Compound  Space group  Method  Stiffness matrix element C44 [GPa]  Poisson's ratio from the Hill-averaged bulk and shear moduli  Speed of sound (longitudinal, polycrystalline) [km s⁻¹]  Isotropic aggregate VS [km s⁻¹]  Debye temperature derived from elastic moduli [K]
MgNi6Ga8  R-3, no. 148  SevenNet-l3i5 (machine-learned potential)  29.17  0.346  4.729  2.294  315.8
Co2NiGa3  P4/mmm  PET-OMat-S (machine-learned potential)  94.28  0.350  5.176  2.484  362.0